{"formula": "tetragonal ordered Mg2In2.5Al0.5", "sg": "P4/mmm", "xc": "r²SCAN", "mean Bader basin volume (Mg) [Å³]": 8.2, "mean Bader basin volume (In) [Å³]": 34.4, "mean Bader basin volume (Al) [Å³]": 18.8}